Calculated properties

Q: What does r²SCAN give for O5Rb2Se2 (P1, triclinic)?
A: The mass density is 3.57 g/cm³, the decomposition energy ΔEd (compound minus competing phases) is -10 meV/atom and the cohesive energy of the solid is 3.64 eV atom⁻¹.

Q: What does rev-vdW-DF2 give for BiCu (Pmma, orthorhombic)?
A: The mass density is 10.32 g/cm³, the decomposition energy ΔEd (compound minus competing phases) is 57 meV/atom and the electronic density of states at the Fermi level N(EF) is 0.35 per eV per atom.

Task: estimate the r2SCAN+D4 result for ILuO (C2/m, monoclinic).
Answer: mass density 7.07 g/cm³

Q: What does r²SCAN give for NbMo2Ge (P42/mmc)?
A: The mass density is 9.52 g/cm³, the decomposition energy ΔEd (compound minus competing phases) is 15 meV/atom, the cohesive energy of the solid is 5.66 eV atom⁻¹ and the electronic density of states at the Fermi level N(EF) is 0.42 per eV per atom.